Simulation summary

1. Hf6ZnSb2 (P-62m): r2SCAN meta-GGA states at Fermi level with spin-orbit coupling 0.38 per eV per atom
2. MgPt2Zn2Ga2 (R-3m): r2SCAN meta-GGA states at Fermi level with spin-orbit coupling 0.22 per eV per atom